Task: estimate the r2SCAN+U result for Pb₃FeF₉·H₂O [P1̄].
Answer: C44 22.7 GPa, C55 27.6 GPa, C66 31.3 GPa, C14 4.5 GPa, C15 4.3 GPa and C16 -1.7 GPa

Task: estimate the r2SCAN+U result for RaV(PO4)2 [C2/m].
Answer: conduction-band effective mass 4.80 mₑ